DFT results

At the r2SCAN meta-GGA level, BaNb2O6 (space group C2/m) shows a bulk modulus of 89 GPa.
At the r2SCAN+rVV10 level, Cs2RbBi2Ta3O12 (space group C2/m) shows a calculated bandgap of 3.5 eV.